Calculated properties

Within vdW-DF-cx, a neutral Cu_Al center (next to 6 Al and 4 Cu) in ZrCu₅Al₇ (No. 5) (26-atom cell, chemical potentials of the pure elements) (remark: doubtful: it includes the strain energy of another functional's geometry) is found to have a ΔE_f of -0.59 eV.
CaAl₂B₂O₇ (No. 167) was studied in HSE06, where its theoretical E_g equals 6.58 eV.
Within HSE06, a neutral Inᵢ center in Zr₃Co₂In₃ (No. 157) (24-atom cell, chemical potentials of the pure elements) (remark: doubtful: it includes the strain energy of another functional's geometry) is found to have a ΔE_f of 2.92 eV.
Within mBEEF, a zinc-for-boron substitution in AgBGeO4 (I-4, no. 82) (substituted fraction x = 1/4) is found to have a theoretical largest eigenvalue gap in the neighborhood of the Fermi level of 1.956 eV and a theoretical HOMO-LUMO gap of 0.000 eV.
Within GGA-PBEsol, a (0001) slab of Ti₄Al₃ (around 11 angstroms thick, outermost aluminum swapped out for silicon) is found to have a net spin moment of 0.17 Bohr magnetons per atom.
A Rh_Mo center (site 2 of 2) in β′-MoO₃ (1 in every 8 substituted) was studied in HLE17, where its net spin magnetic moment per cell equals 3.006 μB and its maximum spin magnetic moment on a single atom equals 0.904 μB.
A Ga_Pd center (site 2 of 2) in Pd₂P₂O₇ (No. 15) (1 in every 8 substituted) was studied in HISS, where its theoretical largest eigenvalue gap in the neighborhood of the Fermi level equals 2.935 eV, its theoretical HOMO-LUMO gap equals 2.935 eV, its net spin magnetic moment per cell equals 1 μB and its maximum spin magnetic moment on a single atom equals 0.828 μB.
A Nb_Lu center in M-type LuTaO₄ (1 in every 4 substituted) was studied in mTASK, where its net spin magnetic moment per cell equals 2 μB and its maximum spin magnetic moment on a single atom equals 1.621 μB.
Within GGA-PBEsol, the (110) surface of Sc4ZrPd5 (P4/mmm) (6.8 Å film) is found to have a γ_surf of 1.36 J/m^2.
The (100) face of SrCuZn₂Ga (No. 44) (t_film = 8.5 Å) was studied in GGA-PBEsol, where its mean density of states in a window of roughly ±0.2 eV centred on E_F equals 0.556 states/eV per atom.
Within HSE03, the (112̄0) face of KScSeTe (No. 160) (t_film = 6.1 Å) is found to have an ionisation energy of 4.58 eV.
Within LDA, a (10-10) film of Sc3NiAl3Si2 (about 11 Å thick (on the ordered crystal's own axes), with Y for the outermost Sc) is found to have an E_vac − E_F of 3.07 eV.
Within GGA-PBEsol, the (100) face of Hf₂Nb₃C₂N₃ (No. 12) (t_film = 4.6 Å) is found to have a γ_surf of 3.97 J/m^2.
Within r²SCAN, EuRhAl₄Si₂ (No. 123) is found to have a mean density of states in a window of roughly ±0.4 eV centred on E_F of 0.420 states/eV per atom, a spin polarization around the Fermi energy of 46.16 % and a maximum spin magnetic moment on a single atom of 6.824 μB.
Within r²SCAN, an As_Te center in Zn₃S₂Te (No. 186) (1 in every 6 substituted) (remark: doubtful) is found to have a net spin magnetic moment per cell of 0.211 μB and a maximum spin magnetic moment on a single atom of 0.045 μB.
Within HSE06, the (112̄0) face of RhCoNiAl₃ (No. 156) (t_film = 6.1 Å) is found to have a theoretical E_g of 0.00 eV.